| Compound | Space group | System | Theory | Calculated minimum direct band gap [eV] |
|---|---|---|---|---|
| ZrTiSe2H2Br2 | R3m | -2.25% biaxial strain in the (0001) plane | r2SCAN+D3(BJ) | 1.590 |